The neutral point defect C_{i} in TaMo7 (#123) (Ta-rich case, periodic cell with 32 atoms) was studied in DFT (r2SCAN), where its formation energy equals 1.17 eV.
The neutral point defect V_{Ni} (site 3 of 5) in Co3Ni5 (#25) (Co-rich case, periodic cell with 32 atoms) was studied in r²SCAN+rVV10 (remark: doubtful: it includes the strain energy of another functional's geometry), where its formation energy equals 1.68 eV.